PBEsol with the dimer method predicts that the Tl primary knock-on atom in InP has a barrier against return of 0.264 eV.
PBEsol with the dimer method predicts that ballistically displaced Cd in GaSb subjected to −2.5% strain has a barrier against return of 0.209 eV.